Computed values

HSE06 predicts that Li2TlICl2 (I-42m) has a formation enthalpy of -1.50 eV atom⁻¹.
HSE06 predicts that NiMoSb2 (P63/mmc) has a formation enthalpy of -0.06 eV atom⁻¹.
r2SCAN gives Na2CdCl4 (C2/m) a formation enthalpy of -1.73 eV atom⁻¹.
LDA predicts that LiNbPt2 (P4/mmm) has a formation enthalpy of -0.63 eV atom⁻¹.
RPA@r²SCAN predicts that ScVMo4 (C2/m) has a formation enthalpy of 0.05 eV atom⁻¹.
PET-OMat-S (machine-learned potential) predicts that MoPt3NiSi7 (Pmm2) has a formation enthalpy of -0.34 eV atom⁻¹.
r2SCAN gives Cs2BaPb2Te4 (C2/m) a formation enthalpy of -1.13 eV atom⁻¹.
HSE06 gives Ru6In5P (Immm) (remark: doubtful: it includes the strain energy of another functional's geometry) a formation enthalpy of -0.13 eV atom⁻¹.
PET-OMat-S (machine-learned potential) gives Sc6MnGeN (F-43m) a formation enthalpy of -0.56 eV atom⁻¹.
PBEsol gives Ca5Mn5O13 (P4/m) (remark: not the ground state) a formation enthalpy of -2.33 eV atom⁻¹.
LDA predicts that CrRh2Ge (I4/mmm) has a formation enthalpy of -0.32 eV atom⁻¹.
r²SCAN+rVV10 predicts that HfMoSn2Se8 (C2/m) has a formation enthalpy of -0.67 eV atom⁻¹.
AM05 gives Sn2GeS3 (C2/c) (remark: doubtful: it includes the strain energy of another functional's geometry) a formation enthalpy of -0.38 eV atom⁻¹.
PBEsol predicts that MgCdHg2Se4 (P3m1) has a formation enthalpy of -0.54 eV atom⁻¹.
LDA gives BaAg2SnSe2Te2 (Fmm2) (remark: doubtful: it includes the strain energy of another functional's geometry) a formation enthalpy of -0.53 eV atom⁻¹.
optB88-vdW predicts that CH8N4O4Se (P-1) (remark: doubtful: it includes the strain energy of another functional's geometry) has a formation enthalpy of -0.41 eV atom⁻¹.